First-principles data

dication [Pt(NH3)3(H2O)]²⁺ in water, square planar, singlet / B3LYP-D4/C-PCM with 12 explicit outer waters / mean bond length from Pt to ammonia 2.058 Å / mean bond length from Pt to water 2.078 Å / number of hydrogen bonds donated to the outer waters 6 / number of hydrogen bonds accepted from the outer waters 1